PBEsol gives TiN (space group Fm-3m) (on the lattice of TiC) a density of states within about 0.2 eV of the Fermi level of 0.438 states/eV per atom, a mean Fermi velocity of 6.882 10⁵ m/s, a shear modulus (Hill average) of 169.2 GPa, a Young's modulus (Hill average) of 407.4 GPa, an elastic constant C11 of 476.6 GPa and an elastic constant C12 of 106.3 GPa. Experiment gives unstrained TiN (Fm-3m) a shear modulus of 173 GPa (Brillouin scattering) and a Young's modulus of 340 GPa. Experiment gives unstrained TiN (cubic, Fm-3m) a C11 of 625 GPa and a C12 of 171 GPa. PET-OMat-S (machine-learned potential) gives Nb4VN5 (space group P-6m2) (-1% biaxial strain in the (0001) plane) an energy relative to the unstrained cell of 4.614 meV/atom and a mean in-plane stress, positive in tension of -7.056 GPa. PBE gives MnTi2SnO6 (space group R3) (-1% biaxial strain in the (0001) plane) a largest spin moment on one atom of 4.368 μB. r2SCAN gives K2NiF4-type K2MnF4 a largest spin moment on one atom of 4.175 μB. In experiments on it, the ordered moment is 4.5 μB (tetragonal, for Mn, neutron diffraction).